DFT results

crystal, case, theory, remark, result
Ga-Zn-O in the amorphous phase (Ga:Zn at. ratio 2:1), "O atom (bonded to 3 Ga; 2.82 Å from the defect) at an O vacancy (charge +2; the missing O was bonded to 2 Ga and 1 Zn; nearest metals Ga at 2.0 Å, Ga at 2.4 Å, Zn at 2.9 Å, Ga at 3.0 Å and Zn at 3.7 Å)", HSE06 on r2SCAN geometries, such values missed their lab check; a learned potential made the glass; includes a lasting rearrangement of the glass, quadrupole coupling C_Q of ¹⁷O 6.36 MHz
amorphous indium gallium zinc oxide with an atomic ratio of In:Ga:Zn = 4:1:1, "O atom (bonded to 3 In and 1 Ga; 3.28 Å from the defect) at an O vacancy (charge +2; the missing O was bonded to 2 In and 1 Ga; nearest metals In at 2.3 Å, Ga at 2.6 Å, In at 2.8 Å, Zn at 3.0 Å and In at 3.8 Å)", LAK on r2SCAN geometries, such values missed their lab check; a learned potential made the glass, quadrupole coupling C_Q of ¹⁷O 2.83 MHz
In-Zn-O in the amorphous phase (In:Zn at. ratio 1:2), "O atom (bonded to 3 In and 1 Zn; 2.95 Å from the defect) at interstitial H (charge -1; as a hydroxyl; nearest metals In at 2.5 Å, In at 2.6 Å, In at 2.8 Å, In at 2.9 Å and In at 3.3 Å)", LAK on r2SCAN geometries, "such values missed their lab check; a learned potential made the glass; metals trap two of the electrons, and in HSE06 such forms are almost never as stable as charge +1; includes a lasting rearrangement of the glass", quadrupole coupling C_Q of ¹⁷O -1.88 MHz
amorphous indium gallium zinc oxide with an atomic ratio of In:Ga:Zn = 2:3:1, "O atom (bonded to 1 In and 2 Ga; 2.73 Å from the defect) at an O vacancy (charge 0; the missing O was bonded to 3 In and 1 Ga; nearest metals In at 1.7 Å, In at 2.3 Å, Ga at 2.5 Å, Ga at 2.8 Å and In at 2.8 Å)", LAK on r2SCAN geometries, such values missed their lab check; a learned potential made the glass, quadrupole coupling C_Q of ¹⁷O 5.08 MHz
amorphous Ga2O3, "O atom (bonded to 3 Ga at 1.79 to 2.19 Å), defect-free, quenched sample 7", HSE06 on r2SCAN geometries, "such values missed their lab check; a learned potential made the glass; the sign means little, as η is near 1", quadrupole coupling C_Q of ¹⁷O 4.45 MHz
amorphous indium gallium zinc oxide with an atomic ratio of In:Ga:Zn = 1:2:1, "O atom (bonded to 2 Ga and 1 Zn at 1.83 to 1.97 Å), defect-free quenched configuration #5", HSE06 on r2SCAN geometries, such values missed their lab check; a learned potential made the glass, quadrupole coupling C_Q of ¹⁷O 5.55 MHz
Ga-Zn-O in the amorphous phase (Ga:Zn at. ratio 1:2), "O atom (bonded to 1 Ga and 3 Zn; 3.08 Å from the defect) at interstitial H (charge +1; as a hydroxyl; nearest metals Zn at 2.5 Å, Zn at 2.5 Å, Zn at 2.5 Å, Zn at 2.8 Å and Zn at 2.8 Å)", r2SCAN, such values missed their lab check; a learned potential made the glass, quadrupole coupling C_Q of ¹⁷O -2.51 MHz; field-gradient asymmetry η 0.52
a-InGaZnO4, "O atom (bonded to 2 Ga and 1 Zn; 2.73 Å from the defect) at an O vacancy with one H 2.6 Å away (charge -1; as H on metal; the missing O was bonded to 1 In, 1 Ga and 1 Zn; the metals nearest to the vacant site are In at 1.5 Å, Ga at 1.6 Å, Ga at 2.6 Å, Ga at 3.5 Å and Ga at 3.6 Å)", LAK on r2SCAN geometries, "such values missed their lab check; a learned potential made the glass; the structure isn't a minimum in HSE06; metals trap two of the electrons, and in HSE06 such forms are almost never as stable as charge +1", quadrupole coupling C_Q of ¹⁷O 3.80 MHz
amorphous indium gallium zinc oxide with an atomic ratio of In:Ga:Zn = 2:1:2, "O atom (bonded to 2 In and 1 Zn; 2.76 Å from the defect) at an O vacancy with one H 2.1 Å away (charge -1; as H on metal; the missing O was bonded to 3 In and 1 Zn; the metals nearest to the vacant site are Zn at 1.7 Å, In at 1.7 Å, In at 2.1 Å, In at 2.6 Å and Zn at 3.6 Å)", r2SCAN, "such values missed their lab check; a learned potential made the glass; it may ionize in a larger cell; metals trap two of the electrons, and in HSE06 such forms are almost never as stable as charge +1", quadrupole coupling C_Q of ¹⁷O 5.31 MHz; field-gradient asymmetry η 0.29
amorphous Ga-Zn oxide (Ga:Zn = 1:5), "O atom (bonded to 4 Zn at 1.89 to 2.34 Å), defect-free, quenched sample 3", r2SCAN, such values missed their lab check; a learned potential made the glass, quadrupole coupling C_Q of ¹⁷O 1.99 MHz; field-gradient asymmetry η 0.27
amorphous In-Zn oxide (In:Zn = 5:1), "O atom (bonded to 3 In; to 4 In without the defect; 2.61 Å from the defect) at an O vacancy holding one H (charge +1; as H on metal; the missing O was bonded to 3 In; nearest metals In at 1.9 Å, In at 2.0 Å, In at 2.1 Å, In at 3.6 Å and In at 3.7 Å)", LAK on r2SCAN geometries, such values missed their lab check; a learned potential made the glass, quadrupole coupling C_Q of ¹⁷O 3.71 MHz
amorphous indium gallium zinc oxide with an atomic ratio of In:Ga:Zn = 1:1:2, "O atom (bonded to 1 In, 1 Ga and 1 Zn at 1.82 to 2.06 Å), defect-free quenched configuration #7", r2SCAN, such values missed their lab check; a learned potential made the glass, quadrupole coupling C_Q of ¹⁷O 5.00 MHz; field-gradient asymmetry η 0.44